Simulation summary

M06-HF predicts that MgTl2CdF6 (P4/mmm) (at p = 6 GPa) has a calculated band gap of 11.22 eV.

rVV10 gives Re2SSeTe2 (P3m1) an elastic modulus C33 of 56.35 GPa, an elastic modulus C44 of 8.75 GPa and a Poisson's ratio (Hill) of 0.337.